Relaxed structures from a DFT study of HCHO adsorbed on Ru(0001) precovered with 5.9 CH3 per nm²

They can include metastable forms and reference structures, such as a clean host or a free molecule. Learned potentials proposed many of the starting structures, and made any amorphous part.

A slab (C7H20ORu64), relaxed in rev-vdW-DF2 with the first 32 atoms held:
92
Lattice="10.8425 0 0 -5.4212 9.3898 0 0 0 22.5" pbc="T T F"
Ru 0 1.565 6
Ru 2.711 1.565 6
Ru 5.421 1.565 6
Ru 8.132 1.565 6
Ru -1.355 3.912 6
Ru 1.355 3.912 6
Ru 4.066 3.912 6
Ru 6.777 3.912 6
Ru -2.711 6.26 6
Ru 0 6.26 6
Ru 2.711 6.26 6
Ru 5.421 6.26 6
Ru -4.066 8.607 6
Ru -1.355 8.607 6
Ru 1.355 8.607 6
Ru 4.066 8.607 6
Ru 1.355 0.783 8.138
Ru 4.066 0.783 8.138
Ru 6.777 0.783 8.138
Ru 9.487 0.783 8.138
Ru 0 3.13 8.138
Ru 2.711 3.13 8.138
Ru 5.421 3.13 8.138
Ru 8.132 3.13 8.138
Ru -1.355 5.477 8.138
Ru 1.355 5.477 8.138
Ru 4.066 5.477 8.138
Ru 6.777 5.477 8.138
Ru -2.711 7.825 8.138
Ru 0 7.825 8.138
Ru 2.711 7.825 8.138
Ru 5.421 7.825 8.138
Ru 5.434 6.251 10.249
Ru -4.059 8.609 10.246
Ru 0.011 1.544 10.273
Ru 2.706 1.56 10.264
Ru 5.434 1.575 10.266
Ru 8.139 1.554 10.257
Ru -1.354 3.917 10.26
Ru 1.366 3.922 10.276
Ru 4.074 3.9 10.283
Ru 6.761 3.916 10.257
Ru 0.02 6.243 10.266
Ru -2.718 6.258 10.265
Ru 2.7 6.254 10.277
Ru -1.359 8.603 10.259
Ru 1.371 8.599 10.258
Ru 4.066 8.611 10.273
Ru 6.754 0.743 12.33
Ru 4.125 0.762 12.312
Ru 9.485 0.827 12.346
Ru -0.042 3.123 12.3
Ru 2.707 3.083 12.346
Ru 8.152 3.095 12.306
Ru -1.379 5.494 12.327
Ru 4.09 5.514 12.321
Ru -2.733 7.835 12.341
Ru 0.024 7.847 12.305
Ru 5.401 7.827 12.317
Ru 1.395 0.824 12.361
Ru 5.432 3.157 12.391
Ru 1.341 5.462 12.393
Ru 6.832 5.465 12.369
Ru 2.759 7.81 12.351
C 0.027 9.339 14.044
C 9.394 2.366 14.063
C -2.817 5.961 14.132
C 4.119 7.081 14.053
H -1.676 5.603 14.188
C 1.948 1.7 14.259
O -2.913 7.304 14.305
H 2.486 2.7 14.354
H -0.005 8.29 14.443
H 6.359 0.424 14.494
H 4.575 0.467 14.502
H 9.443 1.333 14.501
H 8.482 2.84 14.502
H -0.583 2.93 14.48
C 5.441 3.277 14.544
C 1.301 5.393 14.541
H 4.106 6.04 14.464
H 3.235 7.596 14.511
H 5.026 7.58 14.483
H 2.595 0.979 14.781
H 1.036 1.842 14.855
H 6.344 2.783 14.935
H 5.438 4.313 14.915
H 0.431 4.843 14.929
H 2.212 4.906 14.924
H 7.568 5.359 14.944
H 1.259 6.416 14.946
H 4.564 2.762 14.963

A slab (C7H20ORu64), relaxed in rev-vdW-DF2 with the first 32 atoms held:
92
Lattice="10.8425 0 0 -5.4212 9.3898 0 0 0 22.5" pbc="T T F"
Ru 0 1.565 6
Ru 2.711 1.565 6
Ru 5.421 1.565 6
Ru 8.132 1.565 6
Ru -1.355 3.912 6
Ru 1.355 3.912 6
Ru 4.066 3.912 6
Ru 6.777 3.912 6
Ru -2.711 6.26 6
Ru 0 6.26 6
Ru 2.711 6.26 6
Ru 5.421 6.26 6
Ru -4.066 8.607 6
Ru -1.355 8.607 6
Ru 1.355 8.607 6
Ru 4.066 8.607 6
Ru 1.355 0.783 8.138
Ru 4.066 0.783 8.138
Ru 6.777 0.783 8.138
Ru 9.487 0.783 8.138
Ru 0 3.13 8.138
Ru 2.711 3.13 8.138
Ru 5.421 3.13 8.138
Ru 8.132 3.13 8.138
Ru -1.355 5.477 8.138
Ru 1.355 5.477 8.138
Ru 4.066 5.477 8.138
Ru 6.777 5.477 8.138
Ru -2.711 7.825 8.138
Ru 0 7.825 8.138
Ru 2.711 7.825 8.138
Ru 5.421 7.825 8.138
Ru 0.006 1.559 10.265
Ru 2.705 1.566 10.251
Ru 5.426 1.578 10.275
Ru 8.139 1.563 10.255
Ru -1.349 3.895 10.268
Ru 1.364 3.893 10.269
Ru 4.071 3.908 10.265
Ru 6.783 3.9 10.261
Ru 5.431 6.25 10.259
Ru -2.706 6.264 10.264
Ru -0.003 6.26 10.255
Ru 2.722 6.265 10.256
Ru -4.042 8.601 10.267
Ru -1.364 8.594 10.265
Ru 1.377 8.595 10.266
Ru 4.055 8.6 10.269
Ru 4.089 0.74 12.307
Ru 6.749 0.747 12.325
Ru 1.321 0.763 12.335
Ru 9.519 0.77 12.336
Ru 2.759 3.099 12.336
Ru 8.108 3.106 12.331
Ru 0.013 3.165 12.336
Ru 6.788 5.443 12.326
Ru -1.323 5.456 12.313
Ru 1.322 5.466 12.305
Ru 0.003 7.865 12.316
Ru 5.422 7.854 12.315
Ru 4.04 5.478 12.35
Ru -2.713 7.771 12.385
Ru 2.71 7.795 12.398
Ru 5.409 3.153 12.453
C 0.003 0.058 14.033
C 5.391 0.052 14.034
O 3.902 3.266 14.089
C 6.918 3.832 14.094
C -0.014 4.676 14.06
C 3.862 4.661 14.32
H 4.498 0.596 14.444
H 6.287 0.588 14.448
H 7.927 3.389 14.371
H 6.974 4.903 14.431
H 0.897 0.578 14.471
H 9.949 0.578 14.466
H 0.004 3.631 14.476
H -0.921 5.161 14.497
H 0.862 5.197 14.51
C -2.741 7.608 14.529
C 2.689 7.741 14.547
H -0.033 8.432 14.508
H 5.422 8.414 14.459
H 6.197 3.326 14.757
H 2.925 4.942 14.827
H 4.723 4.989 14.931
H -3.637 7.086 14.9
H -1.855 7.082 14.918
H 1.816 7.19 14.928
H 3.595 7.25 14.931
H -2.742 8.627 14.947
H 2.648 8.765 14.948

A slab (C7H20ORu64), relaxed in rev-vdW-DF2 with the first 32 atoms held:
92
Lattice="10.8425 0 0 -5.4212 9.3898 0 0 0 22.5" pbc="T T F"
Ru 0 1.565 6
Ru 2.711 1.565 6
Ru 5.421 1.565 6
Ru 8.132 1.565 6
Ru -1.355 3.912 6
Ru 1.355 3.912 6
Ru 4.066 3.912 6
Ru 6.777 3.912 6
Ru -2.711 6.26 6
Ru 0 6.26 6
Ru 2.711 6.26 6
Ru 5.421 6.26 6
Ru -4.066 8.607 6
Ru -1.355 8.607 6
Ru 1.355 8.607 6
Ru 4.066 8.607 6
Ru 1.355 0.783 8.138
Ru 4.066 0.783 8.138
Ru 6.777 0.783 8.138
Ru 9.487 0.783 8.138
Ru 0 3.13 8.138
Ru 2.711 3.13 8.138
Ru 5.421 3.13 8.138
Ru 8.132 3.13 8.138
Ru -1.355 5.477 8.138
Ru 1.355 5.477 8.138
Ru 4.066 5.477 8.138
Ru 6.777 5.477 8.138
Ru -2.711 7.825 8.138
Ru 0 7.825 8.138
Ru 2.711 7.825 8.138
Ru 5.421 7.825 8.138
Ru 0.007 1.563 10.246
Ru -0.001 6.261 10.245
Ru -4.043 8.604 10.25
Ru 2.712 1.57 10.267
Ru 5.428 1.568 10.278
Ru 8.125 1.562 10.266
Ru -1.353 3.915 10.268
Ru 1.37 3.901 10.262
Ru 4.063 3.902 10.28
Ru 6.779 3.906 10.254
Ru -2.713 6.259 10.25
Ru 2.722 6.253 10.252
Ru 5.433 6.265 10.262
Ru -1.347 8.596 10.272
Ru 1.359 8.621 10.274
Ru 4.067 8.609 10.257
Ru 4.052 0.746 12.329
Ru 1.301 0.808 12.326
Ru 9.506 0.813 12.316
Ru -0.007 3.099 12.325
Ru 5.456 3.16 12.343
Ru 8.108 3.151 12.339
Ru -1.326 5.507 12.336
Ru 1.314 5.469 12.308
Ru 4.045 5.524 12.335
Ru 6.794 5.464 12.331
Ru 0.019 7.775 12.327
Ru 2.744 7.772 12.333
Ru 5.427 7.819 12.336
Ru 6.796 0.754 12.377
Ru 2.732 3.145 12.377
Ru -2.693 7.882 12.368
C -0.1 1.613 14.067
C 6.797 3.948 14.059
C 0.074 6.215 14.069
O 3.579 6.747 14.075
C -2.269 8.888 14.242
H 3.766 0.457 14.327
C 4.79 7.436 14.338
C 6.897 0.505 14.519
H 0.769 1.119 14.55
H 9.823 1.124 14.477
H -0.123 2.664 14.462
C 2.931 3.31 14.517
H 5.917 3.42 14.505
H 7.706 3.449 14.486
H 6.797 4.983 14.487
H -0.832 5.737 14.521
H 0.96 5.675 14.488
H 0.137 7.249 14.489
H 3.125 4.345 14.836
H -1.698 8.161 14.839
H 1.991 8.968 14.82
H -3.2 9.125 14.777
H 5.883 0.489 14.948
H 3.753 2.676 14.887
H 5.492 6.789 14.892
H 4.593 8.362 14.906
H 7.44 1.355 14.961
H 1.998 2.966 14.989

A slab (C7H20ORu64), relaxed in rev-vdW-DF2 with the first 32 atoms held:
92
Lattice="10.8425 0 0 -5.4212 9.3898 0 0 0 22.5" pbc="T T F"
Ru 0 1.565 6
Ru 2.711 1.565 6
Ru 5.421 1.565 6
Ru 8.132 1.565 6
Ru -1.355 3.912 6
Ru 1.355 3.912 6
Ru 4.066 3.912 6
Ru 6.777 3.912 6
Ru -2.711 6.26 6
Ru 0 6.26 6
Ru 2.711 6.26 6
Ru 5.421 6.26 6
Ru -4.066 8.607 6
Ru -1.355 8.607 6
Ru 1.355 8.607 6
Ru 4.066 8.607 6
Ru 1.355 0.783 8.138
Ru 4.066 0.783 8.138
Ru 6.777 0.783 8.138
Ru 9.487 0.783 8.138
Ru 0 3.13 8.138
Ru 2.711 3.13 8.138
Ru 5.421 3.13 8.138
Ru 8.132 3.13 8.138
Ru -1.355 5.477 8.138
Ru 1.355 5.477 8.138
Ru 4.066 5.477 8.138
Ru 6.777 5.477 8.138
Ru -2.711 7.825 8.138
Ru 0 7.825 8.138
Ru 2.711 7.825 8.138
Ru 5.421 7.825 8.138
Ru 0.002 6.256 10.248
Ru 5.431 6.267 10.236
Ru 0.001 1.571 10.267
Ru 2.708 1.563 10.263
Ru 5.434 1.574 10.251
Ru 8.139 1.565 10.277
Ru -1.342 3.9 10.27
Ru 1.349 3.901 10.27
Ru 4.08 3.918 10.263
Ru 6.775 3.909 10.281
Ru -2.711 6.252 10.265
Ru 2.721 6.251 10.256
Ru -4.071 8.594 10.269
Ru -1.338 8.602 10.263
Ru 1.35 8.611 10.265
Ru 4.087 8.598 10.268
Ru 4.045 0.73 12.302
Ru 1.387 0.754 12.324
Ru 6.807 0.761 12.338
Ru 9.46 0.761 12.331
Ru 2.755 3.127 12.322
Ru 8.113 3.16 12.348
Ru -1.306 5.5 12.318
Ru 1.33 5.497 12.328
Ru 4.063 5.473 12.342
Ru 0.009 7.777 12.338
Ru -2.703 7.854 12.322
Ru 2.715 7.864 12.319
Ru 0.026 3.097 12.383
Ru 5.361 3.113 12.352
Ru 6.815 5.424 12.358
Ru 5.428 7.776 12.392
C 2.771 0.038 14.048
C 8.082 0.016 14.051
O 4.006 3.251 14.071
C 0.037 6.319 14.085
C 7.419 4.421 14.221
H 8.047 3.462 14.313
C 3.918 4.641 14.306
H 7.186 0.54 14.482
H 8.977 0.523 14.489
H 1.879 0.576 14.461
H 3.661 0.574 14.468
C 0.181 2.94 14.53
H -0.843 5.825 14.55
H 0.938 5.805 14.501
H 0.061 7.362 14.499
C 5.442 7.711 14.54
H -2.658 8.412 14.515
H 2.65 8.372 14.481
H 6.502 4.168 14.774
H 2.976 4.88 14.831
H -2.837 5.147 14.805
H -0.135 1.954 14.904
H 1.213 3.117 14.873
H 4.778 5.013 14.889
H 6.289 7.115 14.91
H 4.516 7.262 14.927
H 5.53 8.733 14.941
H -0.474 3.699 14.983

A slab (C7H20ORu64), relaxed in rev-vdW-DF2 with the first 32 atoms held:
92
Lattice="10.8425 0 0 -5.4212 9.3898 0 0 0 22.5" pbc="T T F"
Ru 0 1.565 6
Ru 2.711 1.565 6
Ru 5.421 1.565 6
Ru 8.132 1.565 6
Ru -1.355 3.912 6
Ru 1.355 3.912 6
Ru 4.066 3.912 6
Ru 6.777 3.912 6
Ru -2.711 6.26 6
Ru 0 6.26 6
Ru 2.711 6.26 6
Ru 5.421 6.26 6
Ru -4.066 8.607 6
Ru -1.355 8.607 6
Ru 1.355 8.607 6
Ru 4.066 8.607 6
Ru 1.355 0.783 8.138
Ru 4.066 0.783 8.138
Ru 6.777 0.783 8.138
Ru 9.487 0.783 8.138
Ru 0 3.13 8.138
Ru 2.711 3.13 8.138
Ru 5.421 3.13 8.138
Ru 8.132 3.13 8.138
Ru -1.355 5.477 8.138
Ru 1.355 5.477 8.138
Ru 4.066 5.477 8.138
Ru 6.777 5.477 8.138
Ru -2.711 7.825 8.138
Ru 0 7.825 8.138
Ru 2.711 7.825 8.138
Ru 5.421 7.825 8.138
Ru 0.011 6.245 10.248
Ru -0.003 1.544 10.271
Ru 2.711 1.564 10.256
Ru 5.421 1.578 10.268
Ru 8.147 1.552 10.263
Ru -1.354 3.922 10.268
Ru 1.364 3.926 10.264
Ru 4.083 3.904 10.265
Ru 6.772 3.9 10.285
Ru -2.696 6.262 10.269
Ru 2.704 6.251 10.269
Ru 5.43 6.251 10.265
Ru -4.054 8.608 10.255
Ru -1.369 8.602 10.265
Ru 1.369 8.601 10.252
Ru 4.074 8.612 10.257
Ru 6.73 0.742 12.314
Ru 1.354 0.821 12.336
Ru 4.095 0.763 12.324
Ru 0.054 3.124 12.31
Ru 2.692 3.11 12.318
Ru 8.136 3.071 12.338
Ru 4.066 5.51 12.321
Ru 6.807 5.469 12.335
Ru 2.764 7.818 12.333
Ru 5.385 7.827 12.322
Ru 0.009 7.851 12.294
Ru 9.442 0.83 12.376
Ru 5.405 3.147 12.394
Ru -1.39 5.473 12.369
Ru 1.312 5.5 12.383
Ru -2.715 7.824 12.352
C 1.424 2.32 14.046
C 4.097 7.096 14.046
C -0.069 9.339 14.043
C -2.624 5.926 14.132
H 7.086 5.546 14.197
C 8.857 1.735 14.26
H 8.393 2.779 14.336
O -2.546 7.269 14.306
H 4.404 0.439 14.409
H 1.392 1.285 14.485
H 2.34 2.805 14.468
H 0.565 2.882 14.481
C 5.339 3.234 14.547
C 1.17 5.584 14.528
H 4.074 6.059 14.467
H 3.221 7.629 14.496
H 5.009 7.593 14.475
H -0.132 8.299 14.45
H 6.179 0.464 14.573
H 8.149 1.084 14.795
H 9.77 1.83 14.866
H 4.484 2.66 14.935
H 5.26 4.263 14.927
H 2.027 5.029 14.943
H 0.243 5.12 14.899
H -2.151 5.33 14.94
H 1.208 6.613 14.913
H 6.26 2.794 14.957
